Calculated properties

monoclinic TiSiO4 (P2) was studied in revTPSS (remark: doubtful), where its hole conductivity effective mass (directional harmonic mean) equals 2.268 m_e.